DFT results

When Si(nPr)Cl3 adsorbed on bare RuO2(110) (intact molecule, surface coverage 0.85 nm^-2) is calculated with rev-vdW-DF2 (remark: the same calculation in r2SCAN+rVV10 missed its lab check; at best metastable, as a reacted form is lower in r2SCAN+rVV10), the adsorption energy (negative if bound) is -1.37 eV.